Simulation summary

Task: estimate the r2SCAN+rVV10 result for the (211) face of ThS2 (space group P4/nmm, no. 129).
Answer: surface energy γ 0.63 J/m2

Q: What does DFT (r2SCAN) give for ZrW2N4 (space group P-31m, no. 162)?
A: The bulk elastic modulus is 263 GPa.

Q: What does DFT (r2SCAN) give for Ca5PtAu2 (space group Pbam, no. 55)?
A: The formation energy from the elements is -0.76 eV atom⁻¹.

Task: estimate the DFT (r2SCAN) result for InCrS3 (space group R-3, no. 148).
Answer: formation energy from the elements -0.88 eV atom⁻¹

Q: What does DFT (r2SCAN) give for TiMo2C3 (space group P-3m1)?
A: The mean atomic volume is 10.2 Å³/atom.

Task: estimate the DFT (r2SCAN) result for Sr4MgPd (space group F-43m, no. 216) (wavelength: 633, thickness: 10).
Answer: mean absorption cross section per unit volume of a small sphere in water at wavelengths from 400 to 700 nm 43.7 μm² per μm³, mean absorption cross section per unit volume of a small sphere in water at wavelengths from 700 to 1350 nm 6.7 μm² per μm³ and avg. imaginary dielectric constant from band-to-band transitions (800–2500 nm) 35.2

Task: estimate the DFT (r2SCAN) result for La3Co2Ge2H3O (space group Imm2, no. 44).
Answer: mean atomic volume 16.4 Å³/atom

Q: What does r2SCAN+U give for ScCr(BO3)2 (space group R-3, no. 148)?
A: The formation energy from the elements is -2.95 eV atom⁻¹.

Q: What does DFT (r2SCAN) give for CaLaO2 (space group Fd-3m, no. 227)?
A: The formation energy from the elements is -3.06 eV atom⁻¹.

Q: What does hybrid DFT (HSE06) give for Cu3Nb2O8 (space group P-1)?
A: The MFP below which phonons contribute 50% of κ_lat at room temperature (HSE06, BTE) is 31.3 nm and the τ_4ph⁻¹/τ_tot⁻¹ for heat-carrying phonons at room temperature (HSE06, Boltzmann equation) is 7.6 %.

Task: estimate the hybrid DFT (HSE06) result for (PH4)Cl·3HF (space group P1, no. 1).
Answer: calculated Eg (direct) 7.17 eV

Q: What does AMSET without the carriers' screening of phonons (r2SCAN's bands fitted to HSE06's, with spin-orbit coupling) give for HgCd3Se8 (space group R-3, no. 148) (temperature: 600, bands: hse06, carriers: electrons, doping: 19)?
A: The μe (AMSET, 600 K) is 13 cm2/V·s, the electron drift mobility along the second-best axis at T = 600 K from AMSET is 14 cm2/V·s, the POP share of the total electron scattering rate at 600 K (pure crystal) is 93 %, the inverse electron lifetime due to polar phonons in the impurity-free crystal at 600 K is 218.2 per ps, the μn from AMSET at 600 K and 10¹⁹ electrons/cm³ is 12 cm2/V·s and the electrical conductivity σ calculated with AMSET for 10¹⁹ cm⁻³ electron doping at 600 K is 20 S/cm.

Task: estimate the DFT (r2SCAN) result for MgGa2N2 (space group R-3m, no. 166).
Answer: G 108 GPa and E 262 GPa

Q: What does hybrid DFT (HSE06) give for TiO2 (space group Pbcn, no. 60)?
A: The formation energy from the elements is -3.18 eV atom⁻¹.
When TiO2 (phase not stated) is measured, the formation enthalpy is -3.246 eV/atom (298.15 K).

Task: estimate the DFT (r2SCAN) result for the (0001) face of Co3RhSn3Ge3Te6 (space group R-3, no. 148) (spin-restricted).
Answer: surface energy γ 0.79 J/m2

Task: estimate the DFT (PBEsol) result for NaCu3TiSe4 (space group P-43m) (temperature: 300).
Answer: phonon thermal conductivity κph in the best heat-conducting direction at room temperature (Boltzmann transport, PBEsol functional) 1.32 W m-1 K-1, average lattice thermal conductivity of the isotopically pure crystal at room temperature (BTE, PBEsol) 1.33 W m-1 K-1, proportion of heat-carrying phonon scattering caused by 4-phonon interactions at room temperature (Peierls-Boltzmann equation, DFT-PBEsol) 16.2 %, MFP above which phonons contribute half of κL at room temperature from the Boltzmann transport equation with PBEsol 7.5 nm, PBEsol lattice thermal conductivity κa at room temperature from the Peierls–Boltzmann equation 1.32 W m-1 K-1 and b-axis lattice thermal conductivity κ_lat at room temperature (PBEsol, phonon BTE) 1.32 W m-1 K-1

Q: What does HSE06, with r2SCAN's spin-orbit correction give for CuZn2InS4 (space group I-4, no. 82) (wavelength: 405, thickness: 500, diameter: 20, bias: 1.2, gap: HSE06, bands: semilocal)?
A: The calculated photodiode band gap is 1.99 eV.

Q: What does DFT (r2SCAN) give for rock-salt LuN?
A: The G is 155 GPa and the E is 364 GPa.

Q: What does hybrid DFT (HSE06) give for DyHS (space group P63/mmc, no. 194) (remark: 4f levels left out)?
A: The calculated Eg is 2.83 eV.

Task: estimate the hybrid DFT (HSE06) result for BaFe2N2 (space group Cmmm, no. 65).
Answer: calculated Eg 0.26 eV

Q: What does DFT (r2SCAN) give for Bi2P3N7 (space group P-421m, no. 113)?
A: The bulk elastic modulus is 139 GPa.

Q: What does r2SCAN, from the optical spectrum give for Ca2Pd4Sn3 (space group Cmce, no. 64)?
A: The plasma frequency of the Drude term is 4.05 eV.

Q: What does DFT (r2SCAN) give for K2TaWO6 (space group Fm-3m)?
A: The optical transmission window width above the lowest-energy plasmon is 2.01 eV, the hyperbolic bandwidth is 0.00 eV, the C* is 40, the L* value is 19, the CIELAB a* is 34 and the colour coordinate b* is -22.

Q: What does DFT (r2SCAN) give for TiNbVO6 (space group Cm, no. 8)?
A: The crystal density is 4.90 g/cm^3, the decomposition energy ΔEd (compound minus competing phases) is 2 meV per atom and the cohesive energy of the solid is 6.62 eV atom⁻¹.

Task: estimate the DFT (PBEsol) result for TaMoN (space group P4/nmm, no. 129).
Answer: electrical resistivity due to phonon scattering at room temperature along the least resistive direction, with spin-orbit interaction 8.34 micro-ohm cm, ρ_max/ρ_min over crystal directions (SOC included) 6.19, ρph(77 K) from Ziman's formula (SOC included) 1.60 micro-ohm cm, temperature coefficient of resistivity (TCR) due to electron-phonon scattering at room temperature, including spin-orbit interaction 0.387 % per K, Drude momentum relaxation time at room temperature including spin–orbit interaction 13.8 fs and plasma frequency (PBEsol+SOC) 5.53 eV

Q: What does DFT (r2SCAN) give for Ti7Ge2N10 (space group P-3m1, no. 164)?
A: The formation energy from the elements is -1.46 eV atom⁻¹.

Task: estimate the r2SCAN+rVV10 result for NbVTe2Cl6O2F8 (space group Cm).
Answer: formation energy from the elements -2.10 eV atom⁻¹

Q: What does DFT (r2SCAN) give for the (10-10) face of Tl3Au5S4 (space group R-3m, no. 166) (remark: perhaps lowered by a distortion)?
A: The surface energy γ is 0.22 J/m2.

Task: estimate the DFT (r2SCAN) result for the (112) surface of Mg4HgCd3Zn4As8 (space group C2/c).
Answer: ionization potential (IP) 4.34 eV

Q: What does DFT (r2SCAN) give for Cs3KRe2N6 (space group Cm, no. 8)?
A: The mean atomic volume is 23.0 Å³/atom.

Task: estimate the G₀W₀@r2SCAN, with spin-orbit coupling where it matters, averaged at 300 K, over all directions result for weberite Ca2Sb2O7 (start: r²SCAN, carriers: holes).
Answer: direction-averaged hole mass from G0W0 2.37 m0

Q: What does r2SCAN+rVV10 give for the (10-14) face of ZnGaAl2 (space group R3m, no. 160)?
A: The surface energy γ is 0.87 J/m2.